DFT results

Task: estimate the hybrid DFT (HSE06) result for CaTi2O4-type MgCr$_2$O$_4$.
Answer: isotropic shear modulus 106 GPa, isotropic Young's modulus 270 GPa, isotropic Poisson's ratio 0.280, elastic constant C11 414 GPa, elastic constant C12 115 GPa and elastic constant C13 73.1 GPa

Task: estimate the DFT (PBE) result for Cs2 In2 O16 Te6 in P$\bar{1}$.
Answer: lattice constant a 5.891 Å, lattice constant b 8.042 Å, lattice constant c 11.437 Å, cell angle α 78.92 degrees, cell angle β 89.68 degrees and cell angle γ 71.42 degrees